First-principles data

At the PET-OMat-S (machine-learned potential) level, Cd2Cu4S5Se [P3m1] shows an enthalpy of formation of -0.26 eV atom⁻¹.
At the SCAN+rVV10 level, NbPtSe3Te [#8] shows a near-Fermi-level density of states (DOS, window half-width ≈ 0.2 eV) of 0.515 states/eV per atom.